Calculated properties

IrPTe (space group Pmn21)
functional: r²SCAN
electron effective mass m*: 0.52 mₑ

Rb3Pb2Br3Cl4 (space group Imm2, No. 44)
functional: r2SCAN+rVV10
electron effective mass m*: 0.36 mₑ

C3H4N4Na2O7 (space group C2/c, No. 15)
functional: r2SCAN+rVV10
electron effective mass m*: 21.00 mₑ

C14H18Ag2I4N2 (space group P-1, No. 2)
functional: r2SCAN+rVV10
electron effective mass m*: 4.20 mₑ